Compound	Space group	Method	Remark	Polycrystalline transverse sound velocity [km s⁻¹]	Debye temperature (elastic) [K]
Ru3RhAu4	C222, #21	PET-OMat-S (machine-learned potential)	-	1.997	267.2
Fe5Al4Si	P4/mmm	DFT (PBEsol)	-	4.408	651.1
Pd3PtS4	Fmmm, #69	PET-OMAD-S (machine-learned potential)	-	1.689	216.3
Ga2Al3P2Sb3	R3m	DFT (PBEsol)	-	2.876	324.6
Cs2SnZn2Te4	C2/m, #12	DFT (PBEsol)	-	1.580	160.3
Sr6Ir3ZnCd2	Cm, #8	MACE-MPA-0 (machine-learned potential)	-	1.303	132.4
Cu2Ni4Sn3Sb3	R32, #155	PET-OMat-S (machine-learned potential)	-	2.132	272.2
HgZn3S2Se2	Pm	SOGGA	-	2.071	246.9
ordered Ba0.5Sr0.5ZnO2	Pmn21, #31	rigid-ion Morse (force field)	-	2.567	348.8
Mg3STe2	Imm2, #44	BEEF-vdW	-	2.141	228.9
ordered Na0.25Li0.75H	Pm-3m, #221	DFT (PBEsol)	-	5.689	872.1
WMnCoGa	I4/mmm, #139	DFT (PBEsol)	-	2.756	398.6
Cs3RbBr3I	Amm2	DFT (PBEsol)	-	1.216	112.0
Sr2PdPtH8	C2/m, #12	DFT (PBEsol)	-	1.833	267.6
Ga4PAs2Sb	Pmm2	DFT (PBEsol)	-	2.834	327.7
Ga3P2As	Imm2	r2SCAN meta-GGA	-	3.437	411.0
Gd3CsNa2S6	C2/m, #12	HSE06 hybrid DFT	-	2.309	256.8
Gd2Ru3Pt	R-3m, #166	r2SCAN meta-GGA	doubtful	1.920	245.3
Al2BP2As	P3m1	DFT (PBEsol)	-	4.239	533.1
ordered Sr0.5Ca0.5O2	C2, #5	DFT (PBEsol)	-	3.190	443.7
TiVCo2As2	P-4m2, #115	DFT (PBEsol)	-	3.417	472.6
ordered In0.8Ga0.2P	R3m, #160	DFT (PBEsol)	-	2.721	311.7
CrRe3Fe2Al2	Fmmm, #69	r2SCAN meta-GGA	-	3.270	462.7
Sr2NiO2F2	I4/mmm, #139	DFT (PBEsol)	-	3.020	418.7